Simulation summary

1. thallium thiogallate (I222): r2SCAN meta-GGA volumetric mass density 5.815 g cm⁻³, average nearest-neighbor distance 2.561 Å, lattice parameter along the a axis 6.522 Å, unit-cell edge length b 7.594 Å, unit-cell edge length c 7.800 Å, average distance d_avg from Tl to the 4 nearest atoms 2.918 Å; vs experimental value: TlGaS2 (C2/c): density = 5.72 g/cm³ (single crystal, 293 K)
2. NbWSe4 (Pmma): r²SCAN+D3(BJ) volumetric mass density 7.725 g cm⁻³, average nearest-neighbor distance 2.542 Å, lattice parameter along the a axis 12.90 Å, unit-cell edge length b 3.375 Å, unit-cell edge length c 5.851 Å, average distance d_avg from W to the 6 nearest atoms 2.543 Å